First-principles data

orthorhombic In6P5As in No. 21, -1.6% (001) biaxial strain by GGA-PBE → lowest optical-branch frequency at the BZ center (negative for an imaginary mode) 55.89 cm-1
hexagonal ReO3 in No. 182, +3% (0001) biaxial strain by MACE-MPA-0 (machine-learned potential) → lowest optical-branch frequency at the BZ center (negative for an imaginary mode) 154.7 cm-1